HgCd₇S₁₆ (R3̄, no. 148), temperature: 300
functional: r2SCAN+rVV10
lattice thermal conductivity along the most conductive direction at 300 K (BTE, r2SCAN): 1.62 W/mK
κL (avg., isotopically pure, 300 K, r2SCAN-BTE): 1.56 W/mK
4ph scattering rate Γ_4ph normalised by the total rate for heat-carrying modes at 300 K (BTE with r2SCAN force constants): 12.5 %
thermal-conductivity-weighted median phonon mean free path at 300 K from r2SCAN BTE calculations: 13.8 nm
lattice thermal conductivity κa at 300 K from r2SCAN BTE calculations: 1.52 W/mK
lattice contribution to the thermal conductivity along b at 300 K (Boltzmann transport, r2SCAN meta-GGA): 1.52 W/mK